Calculated properties

- ordered Ba₀.₇₅Sr₀.₂₅S (space group Cmmm): HSE06 calculated min. direct gap 3.15 eV, calculated band gap including spin-orbit coupling 3.08 eV
- Rb2Pd4U6Se17 (space group P4/mnc): r²SCAN+rVV10 size of the spin moment per uranium atom with spin-orbit interaction included 1.82 μ_B, total spin magnetic moment with spin-orbit coupling 11.37 μB per formula unit
- SrCaIr2Si2 (space group P4mm): r²SCAN ρλ figure of merit along the worst transport axis 21.7 ×10⁻¹⁶ Ω m²
- Ba-Au compound BaAu₅ (space group R32): r²SCAN principal EFG component V_zz at the Ba site -5.07 ×10²¹ V/m², EFG asymmetry parameter η at the Ba site 0.00, unsigned quadrupole coupling constant (QCC) of Ba 28.9 MHz, frequency of the uppermost Ba NQR line 14.5 MHz
- La3Zn8In3 (space group Immm): r²SCAN mean Bader atomic volume of lanthanum 23.2 Å^3, mean Bader atomic volume of zinc 19.1 Å^3, mean Bader atomic volume of indium 25.4 Å^3
- Ni5Si3 (space group P63/mcm): r²SCAN principal EFG component V_zz at the Si site 3.17 ×10²¹ V/m², EFG asymmetry parameter η at the Si site 0.24
- CH₅ClN₆ (space group P2₁/c): r²SCAN+rVV10 energy above the convex hull 292 meV per atom, E_coh 3.90 eV atom⁻¹, volumetric mass density 1.71 g/cc
- rubidium barium protactinium sulfide Rb₂BaPa₂S₇ (space group I4/mmm): r²SCAN+rVV10 mean atomic volume 31 A^3/atom
- Dy-Ir-Ga compound Dy₃Ir₃Ga₈ (space group Immm): r²SCAN (remark: metallic, and in good metals electrons carry most of the heat) B/G 1.82, longitudinal acoustic velocity 4.23 km s⁻¹, transverse sound velocity 2.38 km s⁻¹, average sound speed v_avg 2.65 km s⁻¹, Debye temp. 302 K, glass limit of κ_lat 0.73 W m⁻¹ K⁻¹
- La-Mg-Fe compound LaMgFe₄ (space group F4̄3m): r²SCAN+SOC orbital magnetic moment of lanthanum with spins along the a axis -0.013 μ_B, orbital magnetic moment of iron with spins along the a axis 0.035 μ_B
- HgCdS2 (space group Pna21): r²SCAN+rVV10 avg. Bader charge (Hg) 0.60 e, avg. Bader charge (Cd) 0.94 e, avg. Bader charge (S) -0.77 e
- Ta₂TeSe₂ (space group P2₁/m): r²SCAN unscreened Drude plasma energy 1.59 eV, minimum principal-axis bare plasma energy ħω_p,min 1.04 eV, lowest bulk plasmon energy 20.61 eV, solar energy absorption of an opaque layer 61 %, daylight transmission at 10 nm thickness 42 %, bandwidth of hyperbolic dispersion 0.00 eV
- Ca₂(HF)₂(AsF₆)(HF₂)₂F (space group P4₃22): r²SCAN+SOC SOC-induced valence-band spin splitting 0.00 meV, conduction band spin-splitting energy 0.00 meV
- CuInCr4S8 (space group R3m): r²SCAN ρλ figure of merit along the worst transport axis 66.7 ×10⁻¹⁶ Ω m², current spin polarisation P 100 %
- Ca-Pt-In compound CaPt₃In₂ (space group P6/mmm): r²SCAN bandwidth of hyperbolic dispersion 0.00 eV, average interband ε₂ between 800 and 2500 nm 32
- CuPtSbS₂ (space group Cmc2₁): r²SCAN compression modulus 105 GPa
- Fe2Al13 (space group P-1): r²SCAN heat of formation 0.0 eV atom⁻¹
- francium bismuth indium iodide Fr₂BiInI₆ (space group Fm3̄m): r²SCAN+rVV10 frequency of the uppermost I NQR line 208 MHz
- calcium aluminum phosphide Ca₄AlP (space group P2/c): r²SCAN mean atomic volume 34 A^3/atom
- Mn₃GeO₆ (space group R3): r²SCAN+U compression modulus 181 GPa
- cesium barium indium iodide Cs₂BaIn₂I₆ (space group C2/m): r²SCAN+rVV10 principal EFG component V_zz at the Cs site -3.61 ×10²¹ V/m², EFG asymmetry parameter η at the Cs site 0.61, unsigned quadrupole coupling constant (QCC) of Cs 0.299 MHz, frequency of the uppermost Cs NQR line 0.062 MHz, principal EFG component V_zz at the Ba site -2.75 ×10²¹ V/m², EFG asymmetry parameter η at the Ba site 0.82
- Nb4BBi2 (space group I4/m): r²SCAN avg. Bader charge (Nb) 0.71 e, avg. Bader charge (B) -1.23 e, avg. Bader charge (Bi) -0.81 e
- La-Mn-Bi compound La₃MnBi₅ (space group P6₃/mcm): r²SCAN+SOC magnetic anisotropy energy density -4.00 MJ/m³, magnetic anisotropy ΔE -6.7 meV per magnetic atom, spin magnetisation 0.16 T
- RbAc2CuS4 (space group Cmcm): r²SCAN+rVV10 mean atomic volume 28 A^3/atom
- SrEuCu₂S₂F₂ (space group P4mm): r²SCAN shifted to the HSE06 gap calculated onset–gap separation (E_onset − E_gap) 0.48 eV, photon energy hν at the 10 per micron onset of direct absorption 3.18 eV, α_direct at λ = 589 nm 0.00 per μm, η_max of an ideal 0.5 μm thick solar cell (direct transitions only) 9.3 %
- lanthanum indium germanide La₆InGe₂ (space group Immm): r²SCAN shortest Ge–Ge distance 2.51 Å, shortest La–Ge bond length 3.07 Å, shortest La–In bond length 3.36 Å
- MgN₂Cl₂ (space group C2/m): r²SCAN+rVV10 heat of formation -1.4 eV atom⁻¹
- SrNb(PO₄)₂ (space group C2/m): r²SCAN stiffness matrix element C46 -18.2 GPa
- barium zinc germanide Ba₈ZnGe₂ (space group C2/m): r²SCAN shortest Ba–Ge bond length 3.29 Å, shortest Ba–Zn bond length 3.46 Å
- Ba-Pd compound Ba₂Pd (space group I4₁/amd): r²SCAN principal EFG component V_zz at the Ba site 6.26 ×10²¹ V/m², EFG asymmetry parameter η at the Ba site 0.97, unsigned quadrupole coupling constant (QCC) of Ba 35.7 MHz, frequency of the uppermost Ba NQR line 20.5 MHz, principal EFG component V_zz at the Pd site 0.48 ×10²¹ V/m², EFG asymmetry parameter η at the Pd site 0.00
- lanthanum iron carbide La₃Fe₂C₆ (space group P2₁/m): r²SCAN shortest C–C distance 1.34 Å, shortest Fe–C bond length 1.77 Å, shortest La–C bond length 2.55 Å
- PbSnGeCl₆ (space group P4₂nm): r²SCAN+rVV10 number of electrons in occupied 6s states per Pb atom 2.0, barycentre of the filled part of the Pb 6s band referenced to the valence band edge E_v -6.99 eV, number of electrons in occupied 6p states per Pb atom 1.2, number of electrons in occupied 5s states per Sn atom 1.9, barycentre of the filled part of the Sn 5s band referenced to the valence band edge E_v -4.90 eV, number of electrons in occupied 5p states per Sn atom 1.3